{"formula": "gaseous RuBr2(CO)", "case": "name: dibromo(carbonyl)ruthenium", "xc": "ωB97M-V//ωB97X-D3(BJ)", "Ru 4d character of the added electron's orbital in the geometry-optimised anion [%]": 81, "Ru 5s character of the added electron's orbital in the geometry-optimised anion [%]": 14, "r_rms (added-electron orbital, anion at its optimized geometry) [Å]": 1.3}
{"formula": "an isolated pair of neutral Zr and La atoms", "case": "lowest electronic state found, the interaction energy over the bare nuclei's repulsion", "xc": "scalar-relativistic r²SCAN", "remark": "not checked against measurements", "ratio of the interatomic potential to the unscreened nuclear Coulomb repulsion at 0.8 Å": 0.0153, "ratio of the interatomic potential to the unscreened nuclear Coulomb repulsion at 0.9 Å": 0.0109, "ratio of the interatomic potential to the unscreened nuclear Coulomb repulsion at 1 Å": 0.00799}
{"formula": "amorphous Ga-Zn oxide (Ga:Zn = 2:1)", "case": "O atom (neighbours Ga at 1.85 Å (which has 3 O), Ga at 1.86 Å (4 O), Zn at 1.90 Å (4 O); 2.89 Å from the defect) at an O vacancy (charge +1; the missing O was bonded to 2 Ga and 1 Zn; nearest metals Ga at 1.6 Å, Zn at 2.0 Å, Ga at 2.5 Å, Zn at 2.9 Å and Ga at 3.1 Å)", "xc": "LAK on r²SCAN geometries", "remark": "a learned potential made the glass; this form is never the stable one in HSE06", "s-orbital spin population in the atom's PAW sphere [electrons]": 0.005, "p contribution to the atom's net spin in its projector augmented-wave (PAW) sphere [electrons]": 0.045}
{"formula": "GaMe3 adsorbed on α-cristobalite SiO2(101) with 2.4 OSiMe3 and 2.4 OH per nm²", "case": "0.61 intact molecules per nm²", "xc": "RPBE-D3//r²SCAN+rVV10", "remark": "not checked against measurements; distant slab atoms move, so it may depend on the cell's size; one of several forms of this termination", "adsorption energy, negative when adsorption is favourable [eV]": -0.39}
{"formula": "the gas-phase ion-pair formation e⁻ + OsO2 → OsO⁺ + O⁻ + e⁻", "xc": "CCSD(T)//ωB97X-D3(BJ)", "remark": "not checked against measurements; some of this molecule's thresholds have a large triples correction; a ground state's spin is unsure", "thermochemical threshold Eth(0 K) [eV]": 13.95}
{"formula": "wurtzite ZnO with 8.33% of the anions replaced by Se", "case": "supercell of Zn₄₈O₄₄Se₄, σij = 0 for all components", "xc": "DFT (LDA)", "remark": "not checked against measurements", "piezoelectrically stiffened longitudinal sound velocity along the c axis [km s⁻¹]": 6.39}
{"formula": "gas-phase reaction Ge(NMe2)2(OiPr)2 → Ge(NMe2)2(OiPr) + OiPr", "xc": "a collision-limit estimate on ωB97M(2)//PBE0-D3(BJ)", "remark": "not checked against measurements", "upper-limit estimate of log10(k∞ / s⁻¹) at T = 200 °C": -23.0, "upper-limit estimate of log10(k∞ / s⁻¹) at T = 300 °C": -15.2, "upper-limit estimate of log10(k∞ / s⁻¹) at T = 400 °C": -9.8}
{"formula": "Rh₂As", "sg": "Fm-3m", "xc": "RPBE", "remark": "not checked against measurements", "ballistic conductance per unit area across the (001) plane [×10¹⁵ S/m²]": 0.728, "ballistic conductance per unit area across the (110) plane [×10¹⁵ S/m²]": 0.692, "ballistic conductance per unit area across the (111) plane [×10¹⁵ S/m²]": 0.704, "mean ballistic G/A, averaged over all planes [×10¹⁵ S/m²]": 0.706}
{"formula": "the reaction CCHCHCCHCC* → CCHCHC* + CHCC* on Mo(110)", "xc": "harmonic transition-state theory on rev-vdW-DF2", "remark": "this method missed its lab check on barriers", "200 °C forward rate constant, log10(k/s⁻¹)": 2.8, "300 °C forward rate constant, log10(k/s⁻¹)": 4.7, "400 °C forward rate constant, log10(k/s⁻¹)": 6.0, "log₁₀(k_−1/s⁻¹), reverse step, per site with θ = 1 for each reacting adsorbate, T = 300 °C": 2.3}
{"formula": "wurtzite-structure Al₀.₇₅Sc₀.₂₅N with 16.7% of its cation sites occupied by Y", "case": "(0001) film, +3% biaxial strain, one Al₂₈Sc₁₂Y₈N₄₈ SQS, single-domain", "xc": "DFT (LDA)", "remark": "not checked against measurements", "elastic modulus C11 [GPa]": 249, "elastic modulus C12 [GPa]": 141, "elastic modulus C13 [GPa]": 132, "elastic modulus C33 [GPa]": 127, "elastic modulus C44 [GPa]": 114}
{"formula": "α-Al₂O₃ (surface orientation (0001), no adsorbates)", "case": "ordered monolayer of the alcohol C8H18O (R-OH → RO* + H*, R = octyl, H* on a surface anion)", "xc": "BEEF-vdW on rev-vdW-DF2 geometries", "remark": "not checked against measurements; a small difference, which magnifies errors; at one density or more, protons moved, so the layer isn't quite the equation's product; at one density or more, a surface atom has sunk, which raises the work function, and another form may be as low", "ΔE per added molecule (2.56 → 3.41 molecules/nm², ΔE < 0 favorable) [eV]": -1.8, "ΔE per added molecule (3.41 → 5.11 molecules/nm², ΔE < 0 favorable) [eV]": -2.3}
{"formula": "the gas-phase reaction [Sc(NHMe)3]2 → 2 Sc(NHMe)3", "xc": "a collision-limit estimate on r²SCAN-D4//PBE0-D3(BJ)", "remark": "not checked against measurements", "upper-limit estimate of log10(k∞ / s⁻¹) at T = 200 °C": -6.6, "upper-limit estimate of log10(k∞ / s⁻¹) at T = 300 °C": -1.9, "upper-limit estimate of log10(k∞ / s⁻¹) at T = 400 °C": 1.3}
{"formula": "Al(N(CH₃)₂)F* → Al(N(CH₃)₂)* + F* on the Al/Ir-terminated IrAl(110) surface", "xc": "rev-vdW-DF2", "remark": "this method puts whole depositions too far uphill", "ΔE of reaction with adsorbates at infinite separation [eV]": 1.22}
{"formula": "surface reaction AlHCl_ads → AlCl_ads + H_ads on CoAl(110), Al/Co termination", "xc": "r²SCAN+rVV10//rev-vdW-DF2", "remark": "this method puts whole depositions too far uphill; the slab's lower magnetic state isn't used", "ΔE of reaction with adsorbates at infinite separation [eV]": -0.13}
{"formula": "1H-MoS₂ monolayer, free-standing, with one top-side S point vacancy and one Sr atom", "case": "adsorption geometry, approach from the underside", "xc": "r²SCAN+rVV10", "remark": "this method missed its lab check", "height relative to the layer mid-plane (negative below) [Å]": -3.48}
{"formula": "gaseous SiH2FCl⁺", "case": "doublet, cation of: chlorofluorosilane", "xc": "ωB97X-D3(BJ)", "zero-point energy [eV]": 0.507, "lowest harmonic frequency [cm-1]": 229, "harmonic wavenumber of the highest-frequency mode [cm-1]": 2352}
{"formula": "amorphous In-Zn oxide (In:Zn = 1:1)", "case": "In atom (bonded to 5 O and 1 H; to 6 O without the defect; 2.20 Å from the defect) at interstitial H (charge -1; as H on metal; nearest metals Zn at 1.7 Å, Zn at 1.8 Å, In at 2.2 Å, Zn at 3.3 Å and Zn at 3.3 Å)", "xc": "LAK on r²SCAN geometries", "remark": "such values missed their lab check, which had only other elements; a learned potential made the glass; usually not the lowest form at this charge; includes a lasting rearrangement of the glass", "¹¹⁵In nuclear quadrupole coupling constant (C_Q) [MHz]": 61}
{"formula": "vacancy-compensated Mg-doped Pca2₁ HfO₂, Mg on 3.12% of cation sites and vacancies on 1.56% of O sites", "case": "Hf₃₁MgO₆₃ SQS (one configuration), (111) film strained biaxially by +2%, collective polarization reversal, o-t-o path", "xc": "HSE06 on r²SCAN+rVV10 geometries", "remark": "the tetragonal structure is distorted", "calculated band gap (at the transition state) [eV]": 5.86}
{"formula": "gaseous TiOI", "case": "name: iodooxotitanium", "xc": "CCSD(T)//ωB97X-D3(BJ)", "remark": "not checked against measurements", "AIE [eV]": 7.73, "EA (adiabatic) [eV]": 1.63}
{"formula": "P21/c Hf₀.₅Zr₀.₅O₂ with 3.12% of the cations replaced by Mg, charge-balanced by O vacancies at 1.56% site concentration", "case": "εxx = εyy = +1% referred to the polar phase's (111) plane, this phase's own lowest-energy orientation, one SQS realization, Zr₁₆Hf₁₅MgO₆₃", "xc": "r²SCAN+rVV10", "ρ [g cm⁻³]": 8.099, "ω_eff of the polar phonons [cm-1]": 341}
{"formula": "CH3CHCH2 adsorbed on Si-terminated IrSi(011) (axes b < a < c)", "xc": "detailed balance with unit sticking on r²SCAN+rVV10//rev-vdW-DF2", "remark": "the same calculation in rev-vdW-DF2 missed its lab check on binding energies", "log10 of the thermal desorption rate constant k_des in s⁻¹ at 200 °C": 3.3, "log10 of the thermal desorption rate constant k_des in s⁻¹ at 300 °C": 5.9, "log10 of the thermal desorption rate constant k_des in s⁻¹ at 400 °C": 7.6}
{"formula": "the gas-phase reaction ZrI(OMe)3 → ZrI(OMe)2 + OMe", "xc": "ωB97M-V//PBE0-D3(BJ)", "remark": "not checked against measurements", "bond-breaking enthalpy at 298 K [kJ mol⁻¹]": 469.8, "G(products) − G(reactants) at 298 K and 1 bar [kJ mol⁻¹]": 418, "G(products) − G(reactants) at 500 K and 1 bar [kJ mol⁻¹]": 380, "G(products) − G(reactants) at 700 K and 1 bar [kJ mol⁻¹]": 341}
{"formula": "AlH(N(CH₃)₃)* → AlH* + N(CH₃)₃* on the Al-terminated RuAl(100) surface", "xc": "harmonic transition-state theory on optB88-vdW//rev-vdW-DF2", "remark": "the same calculation in rev-vdW-DF2 missed its lab check on barriers; no saddle was found on the path", "200 °C forward rate constant, log10(k/s⁻¹)": 12.2, "300 °C forward rate constant, log10(k/s⁻¹)": 12.6, "400 °C forward rate constant, log10(k/s⁻¹)": 12.9, "log₁₀(k_−1/s⁻¹), reverse step, per site with θ = 1 for each reacting adsorbate, T = 300 °C": 9.5}
{"formula": "NiAl₃", "sg": "Pnma", "case": "vacancy-mediated Al self-diffusion jump, 2.83 Å hop between symmetry-equivalent 8d Al sites, vector (0, -0.39, 0) in fractional coordinates", "xc": "PBEsol + a wind-force scattering model", "remark": "the same calculation in r2SCAN missed its lab check; its sign is often wrong in transition metals", "electromigration wind-force coefficient K, Z*_wind × ρ, with j parallel to the jump vector (negative = force in the direction of electron flow) [micro-ohm cm]": -34}
{"formula": "4H-carborundum", "sg": "P6₃mc", "case": "silicon-hydrogen pair (Si(C)–Hᵢ), 4H polytype, charge -1, Cs symmetry, local vibrational mode: the 3rd highest of 3", "xc": "HSE06 at r²SCAN's lattice", "harmonic vibrational wavenumber [cm-1]": 1350}
{"formula": "gas-phase ion-pair formation e⁻ + Ti(NMe2)3 → Ti(NMe2)2⁺ + NMe2⁻ + e⁻", "xc": "ωB97M-V//ωB97X-D3(BJ)", "remark": "not checked against measurements", "thermochemical threshold Eth(0 K) [eV]": 8.80}
{"formula": "monoclinic zirconium(IV) oxide", "case": "aluminum on the zirconium site (Al(Zr)), charge 0, spin 1/2, about C1 symmetry, nucleus: Zr with 7 O at 2.05 to 2.32 Å, 2.32 Å from the atom with the most spin", "xc": "DD-PBE0 on HSE06 geometries", "remark": "a lower, rearranged state exists", "CQ(⁹¹Zr) [MHz]": -38.3, "atomic spin population (Voronoi partitioning) [electrons]": -0.011}
{"formula": "hexagonal La2O3", "sg": "P-3m1", "case": "Sn on La's site, charge +1, on the O site with 4 La at 2.37 to 2.45 Å, atom: O with 1 Sn at 2.19 Å and 4 La at 2.61 to 2.86 Å, 2.2 Å from the defect", "xc": "PBEsol ΔSCF on r²SCAN geometries", "remark": "such values missed their lab check", "oxygen 1s core-electron binding energy minus its value at the same site in the defect-free lattice [eV]": 0.48, "O 1s core-level shift with respect to the site-averaged pristine bulk value [eV]": 0.22}
{"formula": "amorphous InGaZnO_x (In/Ga/Zn molar ratio 4/2/3)", "case": "O atom (bonded to 2 In, 1 Ga and 1 Zn at 1.82 to 2.25 Å), non-defective cell, melt-quench realization 2", "xc": "DFT-r2SCAN", "remark": "such values missed their lab check; a learned potential made the glass", "¹⁷O quadrupole coupling constant (C_Q) [MHz]": -2.57, "electric field gradient asymmetry parameter": 0.78}
{"formula": "bare W(110)", "case": "reaction [C2H5O]* + MoCl5 → Cl* + [C2H5O]MoCl4* at a full inhibitor layer of ethanol (bound by EtOH → C2H5O* + ½ H2; 6.7 per nm²), less one molecule per cell,, 1.48 nm² cell, gas at 10 Pa", "xc": "transition-state theory on r²SCAN+rVV10", "remark": "not checked against measurements; each molecule is taken to wait as the bound ion; from a constrained structure, not a true saddle; the adsorbed precursor is ionized, so this holds only at about one per cell; the reference layer relaxed to a lower form; the top may be a constrained point on the way into the layer; with estimated vibrations", "log10 A (s⁻¹), reaction from the adsorbed state, 400 °C": 11.8, "log10 of the rate constant from the adsorbed state in s⁻¹ at 400 °C": 5.2}
{"formula": "wurtzite-structure AlN with 50% of its cation sites occupied by Er", "case": "cell and ions relaxed to zero stress, single Al₂₄Er₂₄N₄₈ SQS cell", "xc": "DFT-r2SCAN", "piezoelectrically stiffened longitudinal sound velocity along the c axis [km s⁻¹]": 5.75}
{"formula": "amorphous HfO₂ at zero adsorbate coverage", "case": "etch step CH3F(g) → CH3 (on 1 O) + F (on 1 Hf) (CH3F breaking its C-F bond), surface area of 1.19 nm² per cell", "xc": "RPBE//r²SCAN+rVV10", "remark": "not checked against measurements; one patch of a glass that a learned potential made", "barrier height measured from the adsorbed state [eV]": 1.40, "ETS − E_separated reactants [eV]": 1.04, "reverse activation barrier, Ea,rev [eV]": 2.10}